Relaxed structures from a DFT study of the gas-phase protolysis TiHCl3 + H2 → TiH2Cl2 + HCl

They can include metastable forms and fragments. Learned potentials proposed many of the starting structures.

The products' complex (3 Cl, 3 H and 1 Ti atoms, singlet), relaxed in ωB97X-D3(BJ):
7
pbc="F F F"
Ti 0.153 0.01 -0.57
Cl -0.659 -0.146 1.819
Cl 2.145 -0.901 -0.287
Cl -0.205 2.164 -0.901
H -0.453 -0.73 -1.903
H -1.166 -1.005 -0.592
H 0.186 0.609 2.434
